Computed values

AgCd2TlS4 in I-42m was studied in MACE-MPA-0 (machine-learned potential), where its bulk modulus equals 46 GPa.
Within r2SCAN meta-GGA, Zr6RhSb2 in P31m is found to have a density of states within about 0.4 eV of the Fermi level of 0.747 states/eV per atom.
NbWSSe₃ in Pmn2₁ was studied in HSE06+D3(BJ) (remark: doubtful: it includes the strain energy of another functional's geometry), where its energy of formation equals -0.86 eV/atom.
Within r2SCAN meta-GGA, the (110) surface of CaZn2Al2 in P4/nmm (4.1 Å film) is found to have a mean distance to the nearest neighbour of 2.634 Å, a distance between the film's outermost nuclei of 2.616 Å and a shortest distance between two atoms of 2.519 Å.
Within DFT-LDA, Cd substituting for Ag in Ag2HgSnSe2Te2 in C2 (1 in 8) is found to have a computed gap between filled and empty levels of 0.000 eV.
Within OFR2, Bi₂Si₃O₉ in P6₃/m (remark: doubtful: it includes the strain energy of another functional's geometry) is found to have an energy of formation of -2.25 eV/atom.
Hf₃Ta₂C₅ in C2/m was studied in r2SCAN meta-GGA, where its lattice constant a equals 5.583 Å, its lattice constant b equals 3.224 Å and its lattice constant c equals 13.32 Å.
Within HSE06 hybrid DFT, the (111) La₆In₂N surface in Fm3̄m (5.8 Å thick film) is found to have a computed band gap of 0.00 eV.
Within HSE06 hybrid DFT, a neutral yttrium vacancy (V_Y) in YAu₂Al₂ in I4/mmm (25-atom supercell) is found to have a density of states within about 0.4 eV of the Fermi level of 0.418 states/eV per atom.
Within rVV10, a two-dimensional structure of BaBi₂O₄ in C2/m (1-layer slab) is found to have a computed band gap of 2.97 eV.
Neutral lithium in an interstitial position (Liᵢ) in MgCu₂O₄ in Imma (28-atom cell, μi = μi(pure element)) was studied in r²SCAN+rVV10 (remark: doubtful: it includes the strain energy of another functional's geometry), where its defect formation energy equals -4.07 eV.
Within TM, a cadmium-for-indium substitution (Cd_In) (site 2 of 4) in In₄GaAlSb₆ in C2 (1/12 substitution) (remark: doubtful: it includes the strain energy of another functional's geometry) is found to have a substitution energy of 0.05 eV.
Within DFT (PBEsol), AgTl₂AsSe₄ in P1 is found to have a lattice constant a of 6.421 Å, a lattice constant b of 6.456 Å and a lattice constant c of 6.459 Å.
Within r2SCAN meta-GGA, a strontium-for-scandium substitution (Sr_Sc) in AlB2-type ScB₂ (12.5% Sr-doped) is found to have a density of states within about 0.4 eV of the Fermi level of 0.283 states/eV per atom.
A neutral magnesium vacancy (V_Mg) (site 3 of 3) in Mg₃ZnO₄ in C2/m (32-atom cell, μi = μi(pure element)) was studied in HSE06 hybrid DFT (remark: doubtful: it includes the strain energy of another functional's geometry), where its defect formation energy equals 9.46 eV.
VWFe2 in P4/mmm was studied in DFT (PBEsol), where its bulk modulus equals 293 GPa.